palladium platinum arsenide (Pd<sub>3</sub>PtAs<sub>2</sub>) (Cmc2<sub>1</sub>, No. 36) by r²SCAN => atomic volume 16 Å³/atom
Sc<sub>5</sub>IrPt<sub>4</sub> intermetallic (P4/mmm, No. 123) by r²SCAN => atomic volume 17 Å³/atom
Zr3Pt2Ga4 (C2/m) by r²SCAN => atomic volume 17 Å³/atom
bismuth copper oxide (Bi<sub>3</sub>CuO<sub>6</sub>) (P2/m, No. 10) by r²SCAN => atomic volume 15 Å³/atom
Sc<sub>2</sub>TaFe intermetallic (Imm2, No. 44) by r²SCAN => atomic volume 18 Å³/atom
Y<sub>3</sub>Zn<sub>2</sub>Al<sub>7</sub> intermetallic (R-3m, No. 166) by r²SCAN => atomic volume 19 Å³/atom
TiNi<sub>4</sub>Pt intermetallic (P6/mmm, No. 191) by r²SCAN => atomic volume 12 Å³/atom
Mg<sub>3</sub>Ni<sub>2</sub>In<sub>7</sub> intermetallic (Cmmm, No. 65) by r²SCAN => atomic volume 21 Å³/atom